Calculated properties

According to r2SCAN+D3(BJ)-ATM, Y2AgP2O (space group C2/m) (remark: doubtful: the gap is so narrow that the bands may be crossed or inverted) has a computed Eg of 0.06 eV.